bare, unpassivated (110) In0.5Ga0.5As, Cl atom (bonded to In of the surface) of reacted HCl (split into Cl (on In) and H (on As)), adsorption density 0.69 nm⁻²; r2SCAN+rVV10 (remark: the alloy is an ordered stand-in; other products may be lower); bond length Cl-In (to the surface): 2.42 Å; height above the adsorbate-free surface's top heavy atom: 1.3 Å